Within optB88-vdW, CoPtNi2Al4 (#107) (remark: doubtful: it includes the strain energy of another functional's geometry) is found to have a formation energy from the elements of -0.7 eV per atom.

Within r2SCAN meta-GGA, FeCo2Pt3 (#8) (remark: doubtful: it includes the strain energy of another functional's geometry) is found to have a formation energy from the elements of -0.1 eV per atom.

Within optPBE-vdW, Np2Rh2In (P4/mbm) is found to have a formation energy from the elements of -0.3 eV per atom.

Within GGA-PBEsol, Mn2Cu3Ge (#194) (remark: not the ground state) is found to have a formation energy from the elements of 0.1 eV per atom.

Within BLYP, CaMgSn2O6 (#31) (remark: doubtful: it includes the strain energy of another functional's geometry) is found to have a formation energy from the elements of -2.0 eV per atom.

CdB2O3F2 (#157) was studied in HSE06 hybrid DFT (remark: doubtful: it includes the strain energy of another functional's geometry), where its formation energy from the elements equals -2.4 eV per atom.

Within PET-OMat-S (machine-learned potential), CoPt6Ni (#123) is found to have a formation energy from the elements of -0.1 eV per atom.

NaLiCoS2 (#8) was studied in r2SCAN+rVV10, where its formation energy from the elements equals -1.1 eV per atom.